compound  symmetry  system  theory  remark  harmonic mean of the directional hole effective masses [m0]
Sc3Ga2AlN6  #156  +3% biaxial strain parallel to (0001)  GGA-PBE  doubtful  2.171